First-principles data

| Formula | Space group | Method | Result |
|---|---|---|---|
| TiSi5O12 | I-4 | DFT (r2SCAN) | mass density 1.77 g/cm^3; energy relative to competing phases 49 meV per atom; cohesive energy per atom 6.47 eV per atom |
| V3Se7 | C2/m | DFT-PBE | net magnetization 0.07 μB/atom |
| RbPF6 (rubidium hexafluorophosphate) | P63mc | DFT (r2SCAN) | average volume per atom 18.6 Å^3/atom |
| Cs4RbGdTe4 | I222 | DFT-PBE | site magnetic moment (max.) 6.96 μB; saturation magnetization 0.14 T; energy gain of the FM state over the most stable alternative spin configuration 0.0 meV per magnetic atom |
| La3FeO5 | C2/m | r2SCAN+U | ΔH_f -3.12 eV per atom |
| NbAsTe | Immm | r2SCAN+rVV10 | mass density 7.75 g/cm^3; energy relative to competing phases 67 meV per atom; cohesive energy per atom 4.65 eV per atom; D(E_F) 0.47 per eV per atom |
| Pd3Sn7Sb2 | P3m1 | DFT-PBE | mass density 7.65 g/cm^3; energy relative to competing phases 27 meV per atom |
| LaBi2 | Pnma | r2SCAN+rVV10 | average volume per atom 32.2 Å^3/atom |
| BiCmBr6 | R-3 | r2SCAN+rVV10 | ΔH_f -1.34 eV per atom |
| PtSnTe | P21/c | r2SCAN+rVV10 | computed bandgap energy 0.00 eV |
| BeSbF5 | C2/m | r2SCAN+rVV10 | net magnetization 0.00 μB/atom |
| Hf3N4 (hafnium(IV) nitride) | Fd-3m | DFT-PBE | net magnetization 0.00 μB/atom |
| Ba2ZrReO6 | I4/mcm | DFT (r2SCAN) | computed minimum vertical gap between the valence and conduction bands 1.72 eV |
| (C3H3N3)2(I2) | P-1 | r2SCAN+D4 | mass density 2.30 g/cm^3 |
| SrCoO3 (strontium cobaltite) | I4/mmm | r2SCAN+U | ΔH_f -1.88 eV per atom |
| MnV3(OH)12 | P1 | r2SCAN+U+rVV10 | average volume per atom 7.5 Å^3/atom |